{"compound": "gadolinium cerium oxide (Gd3CeO4)", "space_group": "Amm2", "system": "at 15 GPa", "method": "DFT-PBE", "theoretical band gap [eV]": 0.0}